DFT results

FePS₃ in C2/m, biaxial ε_∥ = +1.2%, (001) plane / rev-vdW-DF2 (remark: not the ground state) / magnetic moment 0.00 μB per atom